First-principles data

PbMoF6 in R-3m; SevenNet-0 (machine-learned potential) (remark: without LO-TO splitting); top optical phonon 566 cm-1
ZrGa6 in Fm-3m; HSE06 hybrid DFT (remark: without LO-TO splitting); top optical phonon 259 cm-1